First-principles data

Crystal, Space group, Case, Method, Net spin on all the Mg atoms [electrons], Net spin on all the N atoms [electrons], Net spin on all the O atoms [electrons]
MgO, No. 225, "(N_O–V_O) defect complex, +2 charge state, S = 1/2, symmetry close to C2", PBEsol on HSE06 geometries, 0.04, 0.70, 0.26